DFT results

Crystal & System & Theory & Remark & Activation energy for permeation per atom relative to N$_{2}$ gas [eV] & Activation energy for diffusion [eV] \\
\hline
additional N atom in a-Ta$_{4}$N$_{5}$ & in one cell, at the highest saddle of the easiest endless path, with nearby atoms N 1.39, Ta 2.03, Ta 2.07, Ta 2.41 Å away, without zero-point energy & r2SCAN meta-GGA & not checked against measurements; an unconverged hop may be higher; exchange with the host's own atoms wasn't searched, and may be easier; for H in metallic glasses such barriers are mostly above the measured ones; a learned potential made the glass & 1.80 & 3.68 \\